Simulation summary

When V5Se3S (Cm, no. 8) is calculated with HSE06 (remark: doubtful: it includes the strain energy of another functional's geometry), the ΔE_mix vs. I4/m V5Se4 and I4/m V5S4 is 4.140 meV per atom.